Within r2SCAN meta-GGA, EuRu2As2 (space group I4/mmm) is found to have an interband ε_2 at 0.5 eV of 27, an interband ε_2 at 0.75 eV of 28, an interband ε_2 at 1 eV of 18, an interband ε_2 at 1.25 eV of 18, an interband ε_2 at 1.5 eV of 19 and an interband ε_2 at 2 eV of 15. Within r2SCAN meta-GGA, Pd9ZnBi2 (space group P4/mmm) is found to have an interband ε_2 at 0.5 eV of 44, an interband ε_2 at 0.75 eV of 48, an interband ε_2 at 1 eV of 57, an interband ε_2 at 1.25 eV of 48, an interband ε_2 at 1.5 eV of 47 and an interband ε_2 at 2 eV of 36. C8H15ClN2O (space group P-1, triclinic) was studied in r2SCAN+rVV10, where its first-neighbor distance r(C–H) equals 1.08 Å, its first-neighbor distance r(C–N) equals 1.34 Å, its first-neighbor distance r(C–O) equals 1.42 Å and its first-neighbor distance r(H–Cl) equals 2.36 Å. Ba(IO3)F (space group P2_1/c, monoclinic) was studied in r2SCAN+rVV10, where its calculated SOC-corrected minimum direct gap equals 3.90 eV. Within r2SCAN meta-GGA, Pd3Bi (space group I4/mmm, tetragonal) is found to have a mean Pd Bader volume of 16.7 Å3 and a mean Bi Bader volume of 19.1 Å3. Within HSE06 hybrid DFT, PbBe2(PO4)2 (space group P2_1/c, monoclinic) is found to have a calculated smallest direct gap of 6.26 eV, a calculated E_g (with SOC) of 5.55 eV and a calculated SOC-corrected minimum direct gap of 5.62 eV. AuGe3Te4 (space group Amm2) was studied in r2SCAN+rVV10, where its mean Au Bader volume equals 23.2 Å3, its mean Ge Bader volume equals 19.6 Å3 and its mean Te Bader volume equals 29.7 Å3. C4H14CoN2O6P2 (space group C2/c, monoclinic) was studied in HSE06 hybrid DFT, where its calculated smallest direct gap equals 5.35 eV. osmium diboride (space group P6_3/mmc, hexagonal) was studied in r2SCAN meta-GGA, where its density of states at the Fermi energy equals 0.31 per eV per atom. Rh2PtAl3 (space group P4/mmm, tetragonal) was studied in r2SCAN meta-GGA, where its atomic volume equals 14 Å³ per atom. LaAcNb2O8 (space group I-4, tetragonal) was studied in r2SCAN meta-GGA, where its first-neighbor distance r(Nb–O) equals 1.86 Å, its first-neighbor distance r(La–O) equals 2.53 Å and its first-neighbor distance r(Ac–O) equals 2.58 Å. Within r2SCAN with spin–orbit coupling, barium titanium selenide (space group Cc, monoclinic) is found to have a valence-band spin splitting of 0.00 meV, a coefficient α of the SOC-induced valence-band spin splitting of 0.12 eV Å, a conduction-band spin splitting of 19 meV and a conduction-band spin-splitting coefficient α of 0.31 eV Å. Within HSE06 hybrid DFT, LaTaO4 (space group C2/c) is found to have a calculated smallest direct gap of 5.87 eV, a calculated E_g (with SOC) of 5.69 eV and a calculated SOC-corrected minimum direct gap of 5.87 eV. Within r2SCAN meta-GGA, NiRh2 (space group P4/nmm) is found to have a resistivity–mean free path product along the worst axis of 7.94 ×10⁻¹⁶ Ω m² and a current spin polarisation P of -4 %. La2Zn4GaAl3 (space group P-4m2, tetragonal) was studied in r2SCAN meta-GGA, where its abs(C_Q) for Ga equals 23.5 MHz and its frequency of the uppermost Ga NQR line equals 11.7 MHz. Within r2SCAN meta-GGA, HfGaAl (space group Cmmm, orthorhombic) is found to have a mean Hf Bader volume of 16.3 Å3, a mean Ga Bader volume of 19.4 Å3 and a mean Al Bader volume of 16.0 Å3. Fe2O(CO3)2 (space group C2/c, monoclinic) was studied in r2SCAN+U+rVV10, where its first-neighbor distance r(C–O) equals 1.27 Å and its first-neighbor distance r(Fe–O) equals 1.78 Å. Sc2Fe3Sn (space group P63/mmc) was studied in r2SCAN meta-GGA, where its interband ε_2 at 3 eV equals 13 and its interband ε_2 at 5 eV equals 7.9. KPtPaSe3 (space group Cmcm, orthorhombic) was studied in r2SCAN+rVV10, where its mean Bader charge on potassium atoms equals 0.81 e, its mean Bader charge on platinum atoms equals -0.47 e, its mean Bader charge on protactinium atoms equals 2.07 e and its mean Bader charge on selenium atoms equals -0.81 e. CuNiFe4O8 (space group C2/m, monoclinic) was studied in r2SCAN+U, where its second-order elastic constant C46 equals 14.4 GPa. LaFeNi (space group Imma, orthorhombic) was studied in r2SCAN meta-GGA, where its mean Bader charge on lanthanum atoms equals 1.06 e, its mean Bader charge on iron atoms equals -0.28 e and its mean Bader charge on nickel atoms equals -0.78 e. Sr2MgAl3 (space group R-3m, rhombohedral) was studied in r2SCAN meta-GGA, where its electron occupation of the 3p subshell per aluminum atom equals 2.8 and its occupied Al 3p band centre relative to E_F equals -2.09 eV. Within r2SCAN meta-GGA, Y3CoNi8 (space group R-3m, rhombohedral) is found to have a mean Bader charge on yttrium atoms of 1.57 e, a mean Bader charge on cobalt atoms of -0.55 e and a mean Bader charge on nickel atoms of -0.52 e. Within r2SCAN meta-GGA, Y3Au2Si4 (space group C2/m, monoclinic) is found to have a bulk modulus K of 107 GPa.